When KMnCrF6 (F-43m) is calculated with DFT-r2SCAN, the enthalpy of formation is -3.07 eV atom⁻¹.
We ran DFT-r2SCAN on CeRhSi2 (Cmcm) and found that its enthalpy of formation is -0.97 eV atom⁻¹.